formula	case	theory	remark	binding energy E$_{b}$ of the molybdenum 3d5/2 level with respect to the Fermi energy after calibration to one experimental line [eV]	Mo 3d5/2 chemical shift referenced to the substrate's own Mo 3d5/2 line [eV]	Mo 3d5/2 BE shift from the substrate line (initial-state part only) [eV]	Mo 3d5/2 XPS shift due to final-state effects, measured from the substrate's own peak [eV]
uncovered (110) face of molybdenum	surface Mo atom (bonded to 10 Mo, and to F and W of the adsorbate; level with the adsorbate-free surface's top heavy atom; one of 2 alike) beside the adsorbed product of the step WF6 → WF5* + F*, 0.89 nm⁻² coverage	r2SCAN ΔSCF on r2SCAN+rVV10 geometries	its lab check passed, but had no case like this; the product may have lower forms	227.84	-0.05	0.01	-0.06